Calculated properties

RPBE ΔSCF on r2SCAN+rVV10 geometries predicts that a surface Pt atom (bonded to 9 Pt, and to C of the adsorbate; 0.1 Å above the adsorbate-free surface's top heavy atom; one of 2 alike) beside intact adsorbed acetylacetone (enol) on clean Pt(111) (coverage 0.94 per nm²) (remark: its lab check passed, but had no case like this) has an EB(Pt 4f7/2) (EF = 0, calibrated to one experimental line) of 71.28 eV and a ΔEB(Pt 4f7/2) relative to the substrate line of 0.22 eV.